IrPt2NiAl4 [Fmm2] by r²SCAN => volume 13.6 Å³/atom
RhV2C [P63/mmc], neutral Rh-site vacancy (v_Rh), 32-atom cell by LDA => density of states within about 0.4 eV of the Fermi level 0.812 states/eV per atom
alpha-Pt2Si, Nb-for-Si substitution (Nb_Si), 1 in 8 by r²SCAN => substitution energy 1.82 eV
Bi2ScZr3La4Sb2 [C2] by HSEsol => calculated band gap 0.00 eV
6R-CaSi2, neutral Ca-site vacancy (V_Ca), 24-atom cell, Si-rich by SCAN+rVV10 (remark: doubtful: it includes the strain energy of another functional's geometry) => defect formation energy 1.51 eV
GaIn7P7Sb [Cm], neutral In antisite on the P site (In_P) (site 1 of 7), 32-atom cell, from the pure elements by PET-OMat-S+D3(BJ) (machine-learned potential) => defect formation energy 2.21 eV
ZnPt9V2 [P4/mmm], neutral Pt-site vacancy (v_Pt) (site 1 of 4), 48-atom cell by r2SCAN+D3(BJ)-ATM => density of states within about 0.4 eV of the Fermi level 0.772 states/eV per atom, spin polarisation near the Fermi level 37.65 %, net spin moment of the cell 7.292 μB, largest spin moment on one atom 1.347 μB
GaAuLa6 [C2/m], Li-for-Au substitution (Li_Au), 1 in 4 by r²SCAN (remark: doubtful: the cells may differ in a second way, such as a distortion that only some of them made, so their differences needn't come from the stated change) => lattice constant a 7.609 Å, lattice constant b 7.654 Å, lattice constant c 9.535 Å, change in volume per atom 2.806 %
ZnHf2Si, film with its surfaces parallel to the (010) planes, about 9 Å thick (on the ordered crystal's own axes), with Hg for the outermost Zn by PBEsol => calculated band gap 0.00 eV
(1 0 0)-oriented CsSbF4 surface [C2], 11.3 Å film by mBEEF => ionization energy 7.19 eV
Al5InAs6 [C2], neutral As-site vacancy (V_As) (next to 4 Al), 48-atom cell, from the pure elements by LDA (remark: doubtful: it includes the strain energy of another functional's geometry) => defect formation energy 4.20 eV
(1 1 0)-oriented Sn4Au5Cu surface [I4], 5.9 Å film by BLYP => work function 3.83 eV
Cu2SiSeTe2 [Cmc21], (010) surface, 3.5 Å film by PBEsol => calculated band gap 1.03 eV
PuSrO4 [R-3m], niobium atom occupying a plutonium lattice site, 1 in every 4 substituted by PBEsol (remark: doubtful) => density of states within about 0.4 eV of the Fermi level 0.348 states/eV per atom, spin polarisation near the Fermi level 96.54 %
Mn5Si3-type Y5Si3, Be-for-Si substitution (Be_Si), 1 in 18 by r²SCAN => substitution energy 2.57 eV
VTiW2O8 [Imm2] by HSE06 => calculated band gap 0.00 eV
(0 0 1)-oriented VHfO4 surface [P21/c], 9.7 Å film by vdW-DF => largest spin moment on one atom 1.005 μB
GaIn3Zn2Mg12 [P-6] by LDA => density of states within about 0.4 eV of the Fermi level 0.378 states/eV per atom, energy of mixing from Mg6ZnGa2 and Mg6ZnIn2 in the P-62m structure 0.725 meV/atom
CrNaSe2 [P-3m1], Mn-for-Cr substitution (Mn_Cr), 1 in 9 by LDA => net spin moment of the cell 28 μB, largest spin moment on one atom 4.178 μB
RuFeLaGe2 [I-4m2], neutral Ge-site vacancy (V_Ge), 25-atom cell by HSEsol => density of states within about 0.4 eV of the Fermi level 0.419 states/eV per atom, spin polarisation near the Fermi level 10.63 %, net spin moment of the cell 12.34 μB, largest spin moment on one atom 3.118 μB
Ir3V [Pm-3m], In-for-vanadium substitution (In_V), 1 in 8 by rev-vdW-DF2 => density of states within about 0.4 eV of the Fermi level 0.644 states/eV per atom
Al2Au3 [Pnma], Cu-for-Au substitution (Cu_Au) (next to 6 Al and 4 Au), 1 in 24 by BEEF-vdW (remark: doubtful: it includes the strain energy of another functional's geometry) => substitution energy 0.46 eV
(11-20)-oriented Zn2BeMgTe4 surface [P3m1], 4.2 Å film by HSE06 => electron affinity 2.55 eV
Sn2Ge5 [P-1], Si-for-Ge substitution (Si_Ge) (site 2 of 5), 1 in 20 by optB86b-vdW (remark: doubtful: it includes the strain energy of another functional's geometry) => substitution energy 0.14 eV